scalar-relativistic r²SCAN gives the Ti + Kr system (two neutral atoms in free space) (lowest-lying state found, classical elastic scattering, repulsive part of the interaction, Ti initially at rest, vs. Kr lab kinetic energy) (remark: not checked against measurements) a S_n at 275 eV of 537 eV Å², a S_n at 825 eV of 952 eV Å², a S_n at 2751 eV of 1580 eV Å² and a S_n at 8252 eV of 2310 eV Å².
HSE06 predicts that an O vacancy near the interface of amorphous Al2O3 on amorphous InGaZn4O7 (5.1 Å into the amorphous Al2O3 from interface 2, at a site bonded to 3 Al) (remark: one site in one model) has a total spin magnetization in charge state 0 of 0.00 μB and a shortest Al-Al distance across the vacancy in charge state 0 of 2.44 Å.
rev-vdW-DF2 predicts that cyclo[CH(Si)CHCHCHCH] adsorbed on Si-terminated tetragonal MoSi2(112) has a net Bader charge of the adsorbate of -0.99 e, a Δφ on adsorption at 1.24 nm² per adsorbate of -0.53 eV and an ω_max of the adsorbate (harmonic) of 3100 cm^-1.
r²SCAN+rVV10 predicts that single Zn atom on freestanding 1T-SnS₂ monolayer with one S vacancy in the top S layer (adatom arriving from the upper side, at its relaxed position) (remark: this method missed its lab check) has a z − z_mid, with z_mid the mid-plane of the sheet of 1.61 Å.
r2SCAN predicts that a Ga atom (bonded to 4 O; 3.68 Å from the defect) at an O vacancy holding two H (charge 0; as two H on metals; the missing O was bonded to 2 In, 1 Ga and 1 Zn; nearest metals Ga at 1.7 Å, Zn at 2.0 Å, In at 2.2 Å, In at 2.6 Å and Zn at 3.3 Å) in amorphous InGaZnO4 (cooled at 3 K/ps) (remark: not checked against measurements; a learned potential made the glass; with the core hole its sign may differ) has a Ga 1s BE shift (initial state only) vs. mean Ga BE of the defect-free film of 0.10 eV and a change in the atom's initial-state Ga 1s binding energy on introducing the defect of 0.11 eV.
vdW-DF2 predicts that NH2 adsorbed on bare Cu(100) (coverage 0.99 per nm², intact) has a minimum N-Cu distance between adsorbate N and surface Cu of 2.01 Å.
dielectric-dependent r²SCAN hybrid on r²SCAN geometries gives the basal 90° Shockley partial in GaN (P63mc) (Burgers vector 1/3⟨1-100⟩, line along ⟨11-20⟩, glide plane (0001), lowest core structure found, dipole array with cores 15 Å apart) (remark: not checked against measurements; a split core, whose energy depends on the cell) an average line energy of the Ga- and N-terminated dislocation cores, sum of core, elastic strain and fault terms of 1.305 eV/Å.
r2SCAN gives a Ga atom (bonded to 5 O; 2.83 Å from the defect) at an O vacancy holding one H (charge -1; as H on metal; the missing O was bonded to 2 Ga and 2 Zn; nearest metals Ga at 1.3 Å, Zn at 1.8 Å, Zn at 2.1 Å, Zn at 3.2 Å and Zn at 3.4 Å) in amorphous Ga-Zn oxide (Ga:Zn = 1:1) (remark: such values missed their lab check; a learned potential made the glass; metals trap two of the electrons, and in HSE06 such forms are almost never as stable as charge +1) a ⁷¹Ga NMR quadrupolar coupling parameter C_Q of -21.6 MHz and a quadrupole asymmetry parameter η of 0.30.
HSE06 predicts that polar orthorhombic (Pca21) HfO2 with Sc on 6.25% of the cation sites and Ta on 6.25% of the cation sites (stress-free, one quasi-random Hf28Sc2Ta2O64 cell, single domain, axis 1 the long one and 3 along the polarization as counted from fluorite) (remark: not checked against measurements) has a C44 of 98 GPa, a C55 of 89 GPa and a C66 of 133 GPa.
HSE06 gives wurtzite ZnO with Na on 4.17% of the cation sites and Sc on 4.17% of the cation sites (stress-free, one quasi-random Zn44Na2Sc2O48 cell) (remark: not checked against measurements) an a-axis lattice constant of 3.274 Å and a c lattice parameter of 5.229 Å.
harmonic transition-state theory on RPBE//rev-vdW-DF2 predicts that the reaction AlH(CH3)2* + IrF6* → AlH(CH3)2F* + IrF5* on Al/Ir-terminated IrAl(110) (remark: a bond is so stretched that an adsorbate may be little more than its pieces; the surface itself rearranges; the barrier may be far too high, as the path may not begin at the reactant's lowest pose; the saddle is mainly another motion than the bond's breaking; further bonds break past the saddle) has a log10(k_f/s⁻¹) at 200 °C, per site at unit coverages of 5.3, a log10(k_f/s⁻¹) at 300 °C, per site at unit coverages of 6.5 and a log10(k_f/s⁻¹) at 400 °C, per site at unit coverages of 7.4.
r²SCAN on r²SCAN+rVV10 geometries gives a surface Ir atom (bonded to H and 9 Ir; level with the adsorbate-free surface's top heavy atom; one of 6 alike) beside reacted RuCp2 (split into C10H8Ru (on Ir) and 2 × H (on Ir)) on adsorbate-free Ir (111) facet (adsorbate coverage of 0.98 per nm²) (remark: other products may be lower) a Bader atomic charge q(Ir) in the electronic ground state of -0.04 e and a Q_Bader of Ir (final state, incl. core-hole charge) of -0.20 e.
HSE06-D3(BJ)//r²SCAN+rVV10 with a CCSD(T) cluster correction gives the etch step (*N)3Si(NH2) + HF(g) → (*N)2SiF(NH2) + *NH (HF breaking the Si-N back bond) on a-Si₃N₄ with 4.3 NH₂/nm² and 4.3 NH/nm² (Si site with initial Si-N bond lengths of 1.72, 1.75, 1.77 and 1.77 Å, cleavage of the 1.77 Å bond, 1.16 nm² surface cell) (remark: r2SCAN+rVV10 missed its lab check on barriers; a higher saddle may lie on the way; its edge-sharing tetrahedra may be unusually reactive; one patch of a glass that a learned potential made; one site of one small amorphous model; the saddle covers only a later part of the step; the saddle covers only part of the step; the surface is metastable, as it has a lower form) an activation energy of the reverse reaction of 2.22 eV.
r²SCAN with spin–orbit coupling gives Ni₄YSi (Cmmm) (at the r2SCAN equilibrium geometry, lattice constants ordered c < a < b) an a-axis ρ₀λ figure of merit in the constant-mean-free-path approximation of 15.0 ×10⁻¹⁶ Ω m², a (ρ₀λ)_b, constant mean free path of 9.58 ×10⁻¹⁶ Ω m², a ρ₀λ product along c (constant mean free path approximation) of 10.4 ×10⁻¹⁶ Ω m² and a resistivity times electron mean free path (same λ for all states, from the directional mean of the conductivity) of 11.2 ×10⁻¹⁶ Ω m².
vdW-DF2 gives Al(CH3)2Cl/W(110) (clean surface) (molecular adsorbate, areal density 0.88 nm⁻²) (remark: the same calculation in r2SCAN+rVV10 missed its lab check; at best metastable, as a reacted form is lower in r2SCAN+rVV10) an adsorption energy relative to half a free dimethylaluminum chloride molecule, [AlMe2Cl]2 of -0.65 eV.
r²SCAN ΔSCF on r²SCAN+rVV10 geometries gives a surface O atom (bonded to Si, and to Si of the adsorbate; 0.6 Å below the adsorbate-free surface's top heavy atom; one of 3 alike) beside the adsorbed product of the step O-H* + (O)2SiHCl* → (O)3SiH* + HCl (earlier: SiHCl3 binds at O-H and loses Cl as HCl, then the grafted group loses Cl as HCl to another O-H) on amorphous SiO2 with 4.1 OH per nm² (coverage 0.69 per nm²) (remark: its lab check passed, but had no case like this; one small patch, and a learned potential made the glass; the surface is metastable, as it has a lower form; the product may have lower forms) a BE(O 1s) relative to E_vac of the surface prior to adsorption (single-line experimental calibration) of 538.32 eV, an O 1s binding energy shift relative to the substrate peak of 0.12 eV, an initial-state part of BE(O 1s) − BE(substrate O 1s) of 0.02 eV and a final-state contribution to the O 1s core-level shift relative to the substrate peak of 0.10 eV.
LAK on r²SCAN geometries predicts that an H atom (of a hydroxyl; nearest O at 0.987 and 1.81 Å; its O has Zn at 2.07 Å (which has 4 O), In at 2.19 Å (6 O), In at 2.29 Å (6 O)) at interstitial H (charge -1; as a hydroxyl; nearest metals Zn at 2.4 Å, Zn at 2.4 Å, In at 2.7 Å, In at 2.7 Å and Ga at 2.7 Å) in amorphous 5:1:3 indium-gallium-zinc oxide (remark: such values missed their lab check, which had only other elements; a learned potential made the glass; it may ionize in a larger cell; metals trap two of the electrons, and in HSE06 such forms are almost never as stable as charge +1) has a C_Q(²H) of 0.226 MHz and a quadrupole asymmetry parameter η of 0.06.
r2SCAN gives a Zn atom (bonded to 4 O at 1.91 to 2.00 Å) in amorphous In-Ga-Zn oxide (In:Ga:Zn = 2:1:2) (defect-free, quenched sample 1) (remark: such values missed their lab check; a learned potential made the glass) a C_Q (e²qQ/h) of ⁶⁷Zn of -17.8 MHz and a quadrupole asymmetry parameter η of 0.49.
harmonic transition-state theory on optB88-vdW//rev-vdW-DF2 gives the reaction CH3NCH* → CH3N* + CH* on Si-terminated HfSi(210) (axes b < c < a) (remark: the same calculation in rev-vdW-DF2 missed its lab check on barriers) a log10 of the forward rate constant in s⁻¹ at 200 °C of 3.5, a log10 of the forward rate constant in s⁻¹ at 300 °C of 5.3, a log10 of the forward rate constant in s⁻¹ at 400 °C of 6.5 and a log₁₀(k_−1/s⁻¹), reverse step, per site with θ = 1 for each reacting adsorbate, T = 300 °C of -4.3.
ωB97M-V//ωB97X-D3(BJ) gives the gas-phase dissociative ionization e⁻ + InCpCl2 → InCpCl + Cl⁺ + 2 e⁻ (remark: not checked against measurements) a thermodynamic threshold (T = 0 K) of 16.68 eV.
r2SCAN predicts that the F_O defect in a-Ga-Zn-O (Ga/Zn = 5/1) (on a threefold O site with Ga (1.80, 1.83 Å) and Zn (2.03 Å) neighbors in the defect-free host, Fermi energy at the conduction band edge, with respect to ½F₂ and ½O₂) (remark: a learned potential made the glass; not checked against measurements; one site in one model; the ion has left its site, so it's more like an interstitial near a neutral vacancy) has an E^f (q = -1) of 0.09 eV.
PBEsol on rescaled r²SCAN geometries (VASP) gives Te on Al's site at the coherent twin boundary on (111) in Al (Fm-3m) (remark: not checked against measurements) an E_seg at the site nearest the fault plane, negative for binding of -0.122 eV.
r²SCAN-D4/SMD//B3LYP-D4 predicts that the aqueous reaction H2O2 + Zn(OH)(OGa(OH)2(H2O))(H2O)2 → Ga(OH)2(OOH)(H2O) + Zn(OH)2(H2O)2 (undissociated molecules at 1 mol/L in pure water, no explicit solvent) (remark: checked against only a few measurements) has a ΔG at 25 °C of 79.7 kJ mol⁻¹.
HISS + transition-state theory with a kT/h prefactor predicts that near-interfacial V_O in an amorphous Al₂O₃/In₃GaZn₂O₈ bilayer, both layers amorphous (2.4 Å into the amorphous In3GaZn2O8 from interface 2, total charge 0, reaction: the O vacancy + H2 → 2 H on its cations) (remark: one path at one site in one model; not checked against measurements) has a log10 of the ZPE-corrected forward rate constant in s⁻¹ at 125 °C of -6.6, a log10 of the ZPE-corrected forward rate constant in s⁻¹ at 400 °C of 1.6, a log10 of the backward rate constant in s⁻¹, including ZPE correction, at 125 °C of -4.6 and a log10 of the backward rate constant in s⁻¹, including ZPE correction, at 400 °C of 2.8.
ωB97M-V//ωB97X-D3(BJ) predicts that the gas-phase dissociation SiMe2Cl⁻ → SiMe2 + Cl⁻ (remark: not checked against measurements) has a fragmentation energy at 0 K of 1.70 eV.
r²SCAN+rVV10//rev-vdW-DF2 gives Al(C₂H₅)₂I* → Al(C₂H₅)₂* + I* on the Al-terminated Al₃Ta(110) surface (remark: the same calculation in rev-vdW-DF2 missed its lab check; the top lies below the separated reactants or products) a forward activation barrier from the adsorbed reactant of 0.28 eV and an apparent activation barrier, referenced to the gas-phase reactant of -1.66 eV.
scalar-relativistic LDA gives the Al + La system (two neutral atoms in free space) (state: lowest found, energy reference: free atoms) (remark: not checked against measurements) an E_int at R = 2 Å of 0.705 eV, an E_int at R = 2.2 Å of -0.989 eV and an E_int at R = 2.4 Å of -1.735 eV.
PBEsol predicts that O-substituted N site in an a-Ta₂O₅ stack with TiN(001) electrodes on both sides and 5.2 more O per square nanometre (interface 1, first electrode layer from the oxide, 5 titanium neighbours, N = 8.6×10¹³ cm⁻²) (remark: one site in one model; only its sign was checked against measurements) has an electron injection barrier shift (positive = EWF increase) of -0.02 eV.
r²SCAN on r²SCAN+rVV10 geometries predicts that the reaction Si-O + H2S → Si-SH + H-O of one molecule with one Si-O bond in organosilicate glass (SiCOH) with two methyl groups to three Si (modelled as Si27C18O45H54) (at one 1.63 Å bond picked for a low transition state, with the attacked Si bonded to 4 O, and the leaving O to 2 Si at an angle of 126° to the bond) (remark: barely checked against measurements; the glass is a bond-switching model; probably about 0.2 eV too low, to judge by coupled cluster on molecules) has a reaction barrier measured from the free molecule and the empty glass of 1.70 eV and an energy barrier relative to the most stable pre-reaction complex at the bond of 1.78 eV.
B2GP-PLYP-D3(BJ)//ωB97X-D3(BJ) gives gaseous Zn(Me-amd)2 (name: bis(N,N'-dimethylacetamidinato)zinc) (remark: not checked against measurements) a first vertical ionization energy of 7.24 eV and an IE_ad of 7.01 eV.
ωB97X-D3(BJ) predicts that gaseous AlH2(NMe2)⁺ (doublet, cation of: (dimethylamido)dihydridoaluminium) has an Al–H distance (center to ligand) of 1.556 Å, an Al–N distance of 1.943 Å, a θ(H–Al–H) of 140 deg and a H–Al–N angle of 110 deg.
PBEsol predicts that a 4-atom Co cluster on bare Si(100), with buckled dimers (p(2×2)) (lowest form found, unreacted with the surface) (remark: the same calculation in r2SCAN+rVV10 missed its lab check; an atom lies within the surface; rests on an intact structure that is metastable against reacting with the surface; its magnetic state differs between methods; the flat form isn't level) has a formation energy per metal atom (reference: bulk metal) of 0.44 eV and an E_b = (E_slab + n E_atom − E_cluster/slab)/n of 5.38 eV.